ordered LiCl0.75Br0.25 (C2/m) by PET-OMat-S (machine-learned potential) → enthalpy of formation -1.88 eV per atom
ordered GaTe0.25Se0.75 (P2/m) by PBE+D3(BJ) → enthalpy of formation -0.49 eV per atom
ordered Cd0.5Zn0.5Se0.5Te0.5 (P3m1) by PBE (remark: doubtful: it includes the strain energy of another functional's geometry) → enthalpy of formation -0.53 eV per atom
InTe (Fm-3m) by rVV10 → enthalpy of formation -0.31 eV per atom [experiment: InTe (I4/mcm): formation enthalpy = -17.2 kcal/mol (298 K)]